Computed values

| crystal | symmetry | case | theory | remark | result |
|---|---|---|---|---|---|
| Pt7 Si4 | Imm2 | external pressure of 8 GPa | GGA-PBEsol | - | calculated energy band gap 0.0 eV |
| Co2Pd | P-6m2 | - | SevenNet-l3i5 (machine-learned potential) | - | V/N 13 Å^3/atom |
| Cs4 Se3 Si3 | Fmm2 | - | r²SCAN | - | density of states within about 0.2 eV of the Fermi energy 0.265 states/eV per atom |
| La3Mn3Al2C2 | P-4m2 | at 4 GPa | r²SCAN | - | density of states within about 0.2 eV of the Fermi energy 0.580 states/eV per atom; spin polarization near EF -12.48 %; largest on-site spin moment 3.742 μ_B |
| Hg1 O2 Pt1 | P2_1/c | uniaxial strain ε = -2% along [010] | SevenNet-0 (machine-learned potential) | doubtful: it relaxed to a cell whose proportions differ from the given one's by over 8% | E_strain 0.564 meV atom⁻¹; longitudinal stress in uniaxial tension (+) or compression (−) -0.581 GPa |
| Cd1 Mg1 S2 | R3m | +1% (0001) biaxial strain | GGA-PBEsol | - | lowest zone-center optical phonon frequency (negative if imaginary) 60.15 1/cm |
| cubic perovskite NiAgF3 | - | - | r²SCAN | doubtful | density of states within about 0.2 eV of the Fermi energy 0.365 states/eV per atom; polycrystalline shear modulus in the Voigt-Reuss-Hill approximation 29.38 GPa; isotropic Young's modulus in the Voigt–Reuss–Hill (VRH) scheme 81.02 GPa; c11 170.2 GPa; c12 81.75 GPa; c44 22.22 GPa |
| Ba1 O6 Sr1 Zr2 | Fm-3m | -2.4% biaxial strain parallel to (001), zero out-of-plane strain | DFT-LDA | doubtful | hole effective mass (harmonic mean over directions) 1.172 m₀ |
| Al1 Ga1 N1 P1 | P3m1 | +3% uniaxial deformation along [0001], cell otherwise fixed | GGA-PBEsol | without LO-TO splitting | highest optical phonon frequency at Γ 510 1/cm |
| alpha-HFeO2 | - | -0.75% (001) biaxial strain | GGA-PBE | not the ground state; doubtful | magnetic moment per atom 1.0 μB per atom |
| Ni1 Si2 Ti1 | P4/mmm | - | GGA-PBEsol | - | lowest zone-center optical phonon frequency (negative if imaginary) 60.46 1/cm |
| Cu3Ga | Pmmm | - | GGA-PBEsol | - | ΔEf -0.1 eV per atom |
| Ce1 La1 Zn4 | Imm2 | -1.5% (001) biaxial strain | MACE-MPA-0 (machine-learned potential) | - | E_strain 2.084 meV atom⁻¹; direction-averaged in-plane stress σip (positive for tension) -1.030 GPa |
| Hf2 O6 Pb1 Sr1 | Pmm2 | - | GGA-PBE | - | unit-cell edge length a 4.148 Å; unit cell dimension b 8.319 Å; cell length c 4.213 Å; D_calc 8.543 g/cm^3; average nearest-neighbor distance 2.166 Å; shortest Pb–neighbor distance in the first coordination shell 2.537 Å |
| ZrNbHf2Si4 | Pmmm | - | PET-OMat-S (machine-learned potential) | - | V/N 17 Å^3/atom |
| Au1 Be1 Sb1 | P6_3mc | - | PBEsol+D3(BJ) | - | V/N 19 Å^3/atom |